DFT results

Sc6Ni13Pt3Si7 [R3m] by r2SCAN meta-GGA → shear modulus 87 GPa, Young's modulus E 225 GPa
InClF2 [C2221, orthorhombic] by r²SCAN+rVV10 → mean atomic volume 16.9 Å³/atom
Fe2MgLa4O12 [R-3, rhombohedral] by r²SCAN+U → mean atomic volume 11.7 Å³/atom
Y4Mg3Si2 [Amm2], (001) surface by r2SCAN meta-GGA → specific surface energy 0.87 J/m^2
PtBe24Zn7Te32 (101) surface [P-42m, tetragonal] by r2SCAN meta-GGA → specific surface energy 0.37 J/m^2
SnZnRu2 [Fm-3m, cubic] by DFT (PBEsol) → enthalpy of formation -0.04 eV/atom
TiSnMoO7 [P21/c], (001) surface by r²SCAN+rVV10 → ionization energy (IE) calculated with a semilocal XC functional 8.49 eV, χ (semilocal DFT) 6.65 eV
AlPt2Li (001) surface [I4/mmm, tetragonal] by r²SCAN+rVV10 → specific surface energy 2.01 J/m^2
Mg3ZnSc8Se16 [P2/m] by r²SCAN+rVV10 → shear modulus 38 GPa, Young's modulus E 93 GPa
Mo6LiNa3Se8 [P-1, triclinic] by r2SCAN meta-GGA → theoretical density 5.85 g cm⁻³, decomposition energy (negative if stable) -7 meV/atom, atomisation energy per atom 4.14 eV/atom
Zn2Mo3N [P4132, cubic], slab: large by r2SCAN meta-GGA → E_ads(C) − E_ads(O) (r2SCAN) 3.22 eV
Lu3C [P-3m1] by r²SCAN+D4 (remark: the magnetic order is undecided) → maximum local moment m_max 0.35 μB, J_s 0.08 T, absolute value of the spin polarization at E_F 1 %, min(E_non-FM) − E_FM 0.0 meV per magnetic atom
Zn12Ir3Ru [P-6m2, hexagonal] by r2SCAN meta-GGA → enthalpy of formation -0.20 eV/atom
TaCu2AgTe4 [P-42m, tetragonal], hydrogen interstitial by the study of a defect in HSE06 (with r²SCAN+rVV10's lattice and size correction) → donor level below the CBM (HSE06) 1.42 eV, defect acceptor ionization energy E_A − E_V calculated with HSE06 0.72 eV, ionisation energy of the defect's deepest level with respect to the nearer band edge (HSE06) 0.72 eV, HSE06 formation energy of H_i⁺ at the VBM (H2 gas reference) 1.74 eV
ThPt3 [P63/mmc] by DFT (PBEsol) → shear modulus 51 GPa, Young's modulus E 140 GPa
W3TiZn4O12 [Cm, monoclinic] by r2SCAN meta-GGA → ε_∞ (r2SCAN) 5.41